crystal	space group	case	theory	remark	result
aluminium nitride	-	Sb at the N position, net spin 1 μB at charge +1 and 0 μB at charge 0	HSE06	-	offset ΔQ of the potential energy curve minima for charge states +1 and 0 1.52 amu^½ Å; maximum atomic displacement between charge states +1 and 0 0.19 Å
hafnium zirconate	Pc, #7	oxygen divacancy, on the O site with 2 Hf + 2 Zr neighbours at a mean 2.19 Å and the O site with 2 Hf + 2 Zr neighbours at a mean 2.19 Å, net spin 1 μB at charge -1 and 0 μB at charge -2, in a metastable form at charge -2	HSE06	one charge is never the lowest (negative U)	offset ΔQ of the potential energy curve minima for charge states -1 and -2 2.37 amu^½ Å; maximum atomic displacement between charge states -1 and -2 0.16 Å
Zn_Al point defect close to the interface of amorphous Al2O3 on amorphous InGa3Zn2O8	-	0.2 Å into the amorphous InGa3Zn2O8 from interface 1, at a site bonded to 5 O	HSE06	one site in one model; involves a charge at which the stack's own anions bond to each other; this method missed its lab check; includes rebonding	total mass-weighted displacement, +1/-1 10.4 amu^½ Å
rutile SnO2	P42/mnm	Pd on Sn's site, net spin 0 μB at charge 0 and 1 μB at charge -1	r2SCAN	one charge would lose its carrier to a band	offset ΔQ of the potential energy curve minima for charge states 0 and -1 1.55 amu^½ Å; maximum atomic displacement between charge states 0 and -1 0.17 Å
monoclinic ZrO2	P21/c	interstitial Zr, net spin 1 μB at charge +1 and 0 μB at charge 0	r2SCAN	-	offset ΔQ of the potential energy curve minima for charge states +1 and 0 1.69 amu^½ Å; maximum atomic displacement between charge states +1 and 0 0.13 Å
InGaZnO4	P2/m	F on O's site next to interstitial F, with its cations ordered, on the O site with 2 Ga + 2 Zn neighbours at a mean 1.99 Å, net spin 1 μB at charge +1 and 0 μB at charge 0	r2SCAN	one charge would lose its carrier to a band	offset ΔQ of the potential energy curve minima for charge states +1 and 0 1.69 amu^½ Å; maximum atomic displacement between charge states +1 and 0 0.23 Å
polar-face SiO2/4H-SiC structure with one Si atom near the interface replaced by C	-	5.2 Å into the amorphous SiO2 from interface 2, the C face, (000-1), of 4H-SiC against SiO2, at a site bonded to 4 O	HSE06	one site in one model; a metastable level; not converged with the cell's size; this method missed its lab check; includes rebonding	total mass-weighted displacement, -1/-2 12.1 amu^½ Å
zinc-blende GaAs	F-43m	Bi on Ga's site, net spin 0 μB at charge +2 and 1 μB at charge +1	HISS	-	offset ΔQ of the potential energy curve minima for charge states +2 and +1 1.55 amu^½ Å; maximum atomic displacement between charge states +2 and +1 0.07 Å